First-principles data

r²SCAN ΔSCF on r²SCAN+rVV10 geometries gives an N atom (in C6H19GaN3; bonded to H, 2 C and Ga; donating an H bond to O) of reacted Ga(NMe2)3 (turned into C6H19GaN3 (with H from the slab, on O)) on low-cristobalite SiO2 (101) facet terminated by single silanols at 4.9/nm² (at a coverage of 0.61/nm²) (remark: its lab check passed, but had no case like this; other products may be lower) a N 1s core-electron binding energy (CEBE) from the adsorbate-free substrate's vacuum level on a scale anchored to one measured line of 406.40 eV.
B3LYP-D4/C-PCM with no outer waters predicts that aqueous [Ca(NH2OH)(H2O)7]²⁺ (square antiprismatic, singlet, ligand bound by 1 O on N, protonated at amine N; ligand, in any protonation state: hydroxylamine) has a bond length from Ca to the ligand's O on N of 2.425 Å, a min. Ca–water bond length of 2.442 angstrom and a Ca–H2O bond length (max) of 2.587 angstrom.
scalar-relativistic r²SCAN predicts that the Re + Hg system (two neutral atoms in free space) (lowest-energy spin-unrestricted solution found) has a N↑ − N↓ at 1 Å separation of 3, a N↑ − N↓ at 1.1 Å separation of 3, a N↑ − N↓ at 1.2 Å separation of 3, a N↑ − N↓ at 1.3 Å separation of 3, a N↑ − N↓ at 1.4 Å separation of 3 and a N↑ − N↓ at 1.5 Å separation of 3.
ωB97X-D3(BJ) gives the gas-phase reaction Si(CH3)3(NHSi(CH3)3) + Si(OH)(NH2)3 → Si(CH3)3(OSi(NH2)3) + Si(CH3)3(NH2) (second reactant: a molecular model of a silanol on nitride; surface modeled: silicon nitride) a length of the newly formed Si–O bond in the first product of 1.65 angstrom, a BO_Mayer(Si–O) of the new bond in product 1 of 1.10, a Hirshfeld partial charge on Si at the reaction center of the first product of 0.45 e, a H-N bond length in the second product (bond formed by the reaction) of 1.01 angstrom and a Mayer bond index for the H-N bond formed in the second product of 0.95.
scalar-relativistic r²SCAN gives the Cl + Sb system (two neutral atoms in free space) (lowest state found, V(r)/(Z_1Z_2e²/4πε_0r)) (remark: not checked against measurements) a φ(r = 0.25 Å) of 0.182, a φ(r = 0.3 Å) of 0.146, a φ(r = 0.35 Å) of 0.116, a φ(r = 0.4 Å) of 0.0927, a φ(r = 0.45 Å) of 0.0757 and a φ(r = 0.5 Å) of 0.0629.
HSEsol gives Cu replacing Sn (Cu_Sn) in tetragonal rutile SnO2 (energetically preferred configuration in each charge state) (remark: the spin is unsure; not checked against measurements) a (0/+) charge transition level above the VBM of 0.30 eV, a dε(+1/0)/dP, referenced to the VBM of -11 meV/GPa and a pressure derivative of the (+1/0) level depth below the conduction-band minimum of 64 meV/GPa.
PW6B95-D3(BJ)//ωB97X-D3(BJ) predicts that the encounter complex in the gas-phase protolytic reaction of AlCl3 with HCOOH yielding Al(HCOO)Cl2 and HCl (S = 0) (remark: not checked against measurements) has a ΔH_298 with respect to the isolated reactants of -132.1 kJ/mol.
r²SCAN+rVV10//rev-vdW-DF2 gives star-C4 adsorbed on Si-terminated NbSi2(10-12) (star-C4: three bare carbon atoms around a fourth) (remark: the same calculation in rev-vdW-DF2 missed its lab check) a ΔE_form (ref. CH4(g) and H2(g)) of 6.57 eV.